DFT results

tetragonal Mg-Au compound Mg₂Au(111) surface in P4/nmm, No. 129 / r²SCAN / work function: 4.0 eV
orthorhombic Al1 C1 N1 Si1 in Pmc2₁, No. 26 / r²SCAN / net magnetic moment: 0.0 μB/atom
triclinic Br1 F5 Sr1 in P-1, No. 2 / PBE0 / computed band gap: 6.3 eV
SiTe2 in Fdd2, temperature: 900, bands: hse06, carriers: electrons, doping: 19 / perturbation theory (r2SCAN) / electronic permittivity, as AMSET was given it: 6.9
tetragonal zinc tin nitride (ZnSnN₂) in P-4m2, No. 115, temperature: 300, grain: 20 / Boltzmann equation in r2SCAN / mean lattice thermal conductivity at 300 K by the Boltzmann equation in r2SCAN: 61.08 W/(m K) / lattice thermal conductivity in its worst direction at 300 K by the Boltzmann equation in r2SCAN: 51.31 W/(m K) / ratio of the best direction's lattice thermal conductivity to the worst's at 300 K by the Boltzmann equation in r2SCAN: 1.29 / mean width of the phonons, as a share of their frequency, at 300 K by the Boltzmann equation in r2SCAN: 0.40 % / share of the lattice thermal conductivity that is tunnelling between modes at 300 K by the Boltzmann equation in r2SCAN: 0.00 % / mean lattice thermal conductivity in r2SCAN at 300 K in grains of 20 nm: 10.9 W/(m K)
kyanite (Al2SiO5) in P-1 / HSE06 / computed least direct gap: 7.83 eV / density: 3.67 g/cm³; vs experiment: band gap 9.4 eV (kyanite, 300 K, normal-incidence specular reflectance), density 3.67 g/cm³ (kyanite, 293 K)
ZnAlAsTe in R3m / G₀W₀@r2SCAN (with r2SCAN's spin-orbit coupling added) / computed least direct gap by G0W0 with spin-orbit coupling: 2.04 eV / computed excess of the least direct gap over the band gap by G0W0 with spin-orbit coupling: 0.00 eV
rhombohedral Lu-Zr-Hg-Tl compound Lu₃ZrHgTl₃ in R-3m, No. 166 / r²SCAN / density: 12.24 g/cm³ / cohesive energy: 3.44 eV/atom / states at Fermi level: 0.354 per eV per atom
orthorhombic europium tantalum oxide (EuTa₂O₆) in Pnma, No. 62 / r²SCAN / largest atomic moment: 6.62 μB / magnetisation: 0.00 T / lead of parallel spins over the best other order: -7 meV per magnetic atom
orthorhombic ordered Zr₀.₅Ti₀.₅ in Pmma, No. 51, start: r²SCAN / G₀W₀@r2SCAN / lifetime of electrons at 2 eV by G0W0: 2.7 fs / inelastic mean free path of electrons at 2 eV by G0W0: 0.8 nm / lifetime of holes at 2 eV by G0W0: 3.2 fs / inelastic mean free path of holes at 2 eV by G0W0: 0.9 nm / inelastic mean free path of electrons at 5 eV by G0W0: 0.3 nm
tetragonal iron ruthenium silicide (Fe₄RuSi₅) in P4/mmm, No. 123, (111)-oriented surface, nonmagnetic calculation / r²SCAN / surface energy: 1.9 J/m2
antiperovskite Sc₃InB / PBEsol / net magnetic moment: 0.0 μB/atom
rhombohedral iron ruthenium silicide (FeRu₃Si₄) in R3, No. 146 / r²SCAN (remark: the magnetic order is undecided) / net magnetic moment: 0.0 μB/atom
rhombohedral Ba3 Ge2 La2 Se4 in R3m, No. 160 / r2SCAN+rVV10 / formation energy: -1.9 eV/atom
TiTaO4 in P21/c / r²SCAN / density: 7.16 g/cm³ / energy above competing phases: -5 meV/atom / cohesive energy: 7.14 eV/atom
orthorhombic scandium cobalt aluminum boride (ScCoAlB₆) in Pmma, No. 51 / r²SCAN / net magnetic moment: 0.0 μB/atom